Simulation summary

KScAg4O4 (space group I-4m2), at 5 GPa; PBEsol; volume: 14.2 Å³ per atom
InNbC2 (space group P6_3mc); PET-OMat-S+D3(BJ) (machine-learned potential); formation energy: 0.60 eV per atom
CoP3 skutterudite; PBE (remark: doubtful); density of states within about 0.4 eV of the Fermi level: 0.056 states/eV per atom
CaAl2ZrO6 (space group R32); MACE-MPA-0 (machine-learned potential); volume: 10.1 Å³ per atom
ScPb2NbO6 (space group Pmm2), (010) biaxial strain, ε = -1%; PBE (remark: doubtful); hole mass (harmonic mean over directions): 0.486 m_e
ZrNb2CN2 (space group P-3m1); LDA (VWN); density of states within about 0.2 eV of the Fermi level: 0.383 states/eV per atom
ordered Sc0.5Al0.5N (space group C2/m); LDA; volume: 9.6 Å³ per atom
Ta2VSi6 (space group C222); PET-OMAD-S (machine-learned potential) (remark: without LO-TO splitting); highest zone-center phonon frequency: 422 cm⁻¹
ordered AlSe0.5S0.5, 2D sheet, +1.5% in-plane biaxial strain; PBE+D3; energy relative to the unstrained cell: 3.798 meV/atom; mean in-plane stress, positive in tension: 1.401 N/m
ordered AlSe0.25S0.75 (space group Pm); PBEsol (remark: without LO-TO splitting); highest zone-center phonon frequency: 482 cm⁻¹
CoNiSnSi (space group P4mm); LDA; volume: 13.2 Å³ per atom
Ag2Cd (space group I4/mmm); PBEsol; volume: 17.7 Å³ per atom
Sn3GeO4 (space group P21), -1% biaxial strain in the (010) plane; HSE06@PBE; computed band gap: 2.18 eV
H3OF, 2D sheet; PBE; ionization potential: 8.83 eV
ZnGeN2 (space group R3m); PBE; formation energy: 0.02 eV per atom
ordered SnS0.5Se0.5 (space group Amm2); rVV10; formation energy: -0.52 eV per atom